Crystal & Case & Theory & Remark & Result \\
\hline
a-InZnO (In:Zn = 1:3) & Zn atom (bonded to 4 O; 3.82 Å from the defect) at an O vacancy (charge +2; the missing O was bonded to 1 In and 3 Zn; nearest metals Zn at 2.3 Å, Zn at 2.3 Å, Zn at 2.5 Å, In at 2.5 Å and Zn at 3.1 Å) & r2SCAN & such values missed their lab check; a learned potential made the glass; includes a lasting rearrangement of the glass & C_Q(⁶⁷Zn) 23.3 MHz; EFG tensor asymmetry 0.69 \\
InGaZnO4 (amorphous, quench rate = 3 K/ps) & Zn atom (bonded to 4 O; 3.51 Å from the defect) at an O vacancy with one H 3.6 Å away (charge -1; as H on metal; the missing O was bonded to 2 In and 1 Zn; the metals nearest to the vacant site are Zn at 1.4 Å, Ga at 1.5 Å, In at 2.4 Å, Zn at 2.9 Å and Zn at 3.5 Å) & r2SCAN & such values missed their lab check; a learned potential made the glass; metals trap two of the electrons, and in HSE06 such forms are almost never as stable as charge +1 & C_Q(⁶⁷Zn) 32.9 MHz; EFG tensor asymmetry 0.46 \\
a-InZnO (In:Zn = 1:5) & Zn atom (bonded to 3 O; 2.57 Å from the defect) at interstitial H (charge -1; as a hydroxyl; nearest metals Zn at 2.5 Å, Zn at 2.5 Å, Zn at 2.5 Å, Zn at 2.6 Å and Zn at 3.1 Å) & r2SCAN & such values missed their lab check; a learned potential made the glass; it may ionize in a larger cell; metals trap two of the electrons, and in HSE06 such forms are almost never as stable as charge +1 & C_Q(⁶⁷Zn) 10.9 MHz; EFG tensor asymmetry 0.63 \\
amorphous Ga-Zn oxide (Ga:Zn = 2:1) & Zn atom (bonded to 4 O and 1 H; to 4 O without the defect; 2.16 Å from the defect) at interstitial H (charge -1; as H on metal; nearest metals Ga at 1.5 Å, Zn at 2.2 Å, Ga at 2.7 Å, Ga at 3.2 Å and Zn at 3.7 Å) & HSE06 on r2SCAN geometries & such values missed their lab check; a learned potential made the glass; usually not the lowest form at this charge & C_Q(⁶⁷Zn) -18.6 MHz \\
a-InZnO (In:Zn = 1:2) & Zn atom (bonded to 4 O at 1.93 to 2.03 Å), quenched sample no. 3, free of defects & LAK on r2SCAN geometries & such values missed their lab check; a learned potential made the glass & C_Q(⁶⁷Zn) 25.5 MHz \\
a-GaZnO (Ga:Zn = 1:5) & Zn atom (bonded to 4 O; 3.82 Å from the defect) at interstitial H (charge -1; as a hydroxyl; nearest metals Zn at 2.3 Å, Zn at 2.5 Å, Zn at 2.8 Å, Zn at 3.0 Å and Zn at 3.4 Å) & LAK on r2SCAN geometries & such values missed their lab check; a learned potential made the glass; metals trap two of the electrons, and in HSE06 such forms are almost never as stable as charge +1; includes a lasting rearrangement of the glass & C_Q(⁶⁷Zn) -18.9 MHz \\
amorphous indium gallium zinc oxide with an atomic ratio of In:Ga:Zn = 1:3:6 & Zn atom (bonded to 4 O; to 5 O without the defect; 2.36 Å from the defect) at an O vacancy (charge 0; the missing O was bonded to 1 Ga and 3 Zn; nearest metals Ga at 1.6 Å, Zn at 1.6 Å, Zn at 2.1 Å, Zn at 2.4 Å and Ga at 3.4 Å) & LAK on r2SCAN geometries & such values missed their lab check; a learned potential made the glass & C_Q(⁶⁷Zn) 40.2 MHz \\
amorphous indium gallium zinc oxide with an atomic ratio of In:Ga:Zn = 2:1:3 & Zn atom (bonded to 5 O; 3.40 Å from the defect) at an O vacancy (charge 0; the missing O was bonded to 1 In and 2 Zn; nearest metals Zn at 1.2 Å, In at 1.8 Å, Zn at 2.5 Å, Zn at 3.3 Å and Zn at 3.3 Å) & HSE06 on r2SCAN geometries & such values missed their lab check; a learned potential made the glass & C_Q(⁶⁷Zn) -6.4 MHz \\
a-GaZnO (Ga:Zn = 1:2) & Zn atom (bonded to 4 O; 3.70 Å from the defect) at an O vacancy with one H 2.1 Å away (charge +1; as H on metal; the missing O was bonded to 3 Ga; the metals nearest to the vacant site are Ga at 1.9 Å, Ga at 2.2 Å, Ga at 2.4 Å, Zn at 2.6 Å and Zn at 2.7 Å) & r2SCAN & such values missed their lab check; a learned potential made the glass & C_Q(⁶⁷Zn) 18.5 MHz; EFG tensor asymmetry 0.15 \\
amorphous In-Ga-Zn oxide (In:Ga:Zn = 4:1:1) & Zn atom (bonded to 5 O at 2.03 to 2.15 Å), defect-free, quenched sample 7 & r2SCAN with semicore states & such values missed their lab check; a learned potential made the glass & C_Q(⁶⁷Zn) -19.0 MHz \\
a-InZnO (In:Zn = 1:1) & Zn atom (bonded to 4 O; 3.29 Å from the defect) at an O vacancy (charge 0; the missing O was bonded to 3 In; nearest metals In at 2.0 Å, In at 2.3 Å, In at 2.6 Å, Zn at 3.2 Å and Zn at 3.3 Å) & LAK on r2SCAN geometries & such values missed their lab check; a learned potential made the glass; it may ionize in a larger cell; the sign means little, as η is near 1 & C_Q(⁶⁷Zn) 27.4 MHz \\
a-GaZnO (Ga:Zn = 1:1) & Zn atom (bonded to 4 O; 3.15 Å from the defect) at interstitial H (charge -1; as H on metal; nearest metals Zn at 1.6 Å, Ga at 1.8 Å, Zn at 2.4 Å, Ga at 3.0 Å and Zn at 3.1 Å) & r2SCAN & such values missed their lab check; a learned potential made the glass; usually not the lowest form at this charge & C_Q(⁶⁷Zn) 20.8 MHz; EFG tensor asymmetry 0.78 \\
amorphous indium gallium zinc oxide with an atomic ratio of In:Ga:Zn = 1:1:2 & Zn atom (bonded to 4 O at 1.89 to 2.02 Å), quenched sample no. 8, free of defects & LAK on r2SCAN geometries & such values missed their lab check; a learned potential made the glass & C_Q(⁶⁷Zn) 19.6 MHz \\
amorphous indium gallium zinc oxide with an atomic ratio of In:Ga:Zn = 1:2:1 & Zn atom (bonded to 4 O; 2.89 Å from the defect) at an O vacancy (charge 0; the missing O was bonded to 1 In and 2 Ga; nearest metals Ga at 1.5 Å, Ga at 1.6 Å, In at 2.3 Å, Zn at 2.9 Å and Zn at 2.9 Å) & LAK on r2SCAN geometries & such values missed their lab check; a learned potential made the glass & C_Q(⁶⁷Zn) 17.2 MHz \\
a-GaZnO (Ga:Zn = 5:1) & Zn atom (bonded to 4 O at 1.91 to 2.03 Å), quenched sample no. 3, free of defects & r2SCAN with semicore states & such values missed their lab check; a learned potential made the glass & C_Q(⁶⁷Zn) -17.4 MHz \\
amorphous indium gallium zinc oxide with an atomic ratio of In:Ga:Zn = 5:1:6 & Zn atom (bonded to 5 O; 3.64 Å from the defect) at interstitial H (charge -1; as H on metal; nearest metals In at 1.8 Å, In at 1.9 Å, In at 2.8 Å, Ga at 3.1 Å and In at 3.5 Å) & LAK on r2SCAN geometries & such values missed their lab check; a learned potential made the glass; usually not the lowest form at this charge; includes a lasting rearrangement of the glass & C_Q(⁶⁷Zn) -29.9 MHz \\
amorphous indium gallium zinc oxide with an atomic ratio of In:Ga:Zn = 1:4:1 & Zn atom (neighbours O at 1.94, 1.98, 2.01 and 2.10 Å; nearest metal Ga at 2.90 Å; 2.41 Å from the defect) at interstitial H (charge +1; as a hydroxyl; nearest metals Zn at 2.4 Å, In at 2.7 Å, In at 2.8 Å, Zn at 2.9 Å and Ga at 3.2 Å) & LAK on r2SCAN geometries & such values missed their lab check; a learned potential made the glass & C_Q(⁶⁷Zn) 34.1 MHz; EFG tensor asymmetry 0.13 \\
amorphous indium gallium zinc oxide with an atomic ratio of In:Ga:Zn = 3:1:2 & Zn atom (with a share of the trapped electrons; neighbours O at 2.05, 2.11, 2.11 and 2.33 Å; nearest metal Ga at 2.41 Å; 5.27 Å from the defect) at interstitial H (charge -1; as a hydroxyl; nearest metals Ga at 2.3 Å, In at 2.6 Å, In at 2.8 Å, In at 2.8 Å and Ga at 3.0 Å) & r2SCAN & such values missed their lab check; a learned potential made the glass; it may ionize in a larger cell; metals trap two of the electrons, and in HSE06 such forms are almost never as stable as charge +1 & C_Q(⁶⁷Zn) -9.7 MHz; EFG tensor asymmetry 0.53 \\
a-InZnO (In:Zn = 2:1) & Zn atom (bonded to 4 O; 3.62 Å from the defect) at an O vacancy (charge +2; the missing O was bonded to 3 In; nearest metals In at 2.0 Å, In at 2.3 Å, Zn at 3.3 Å, In at 3.3 Å and In at 3.6 Å) & r2SCAN & such values missed their lab check; a learned potential made the glass; the structure isn't a minimum in HSE06; includes a lasting rearrangement of the glass & C_Q(⁶⁷Zn) -5.9 MHz; EFG tensor asymmetry 0.76 \\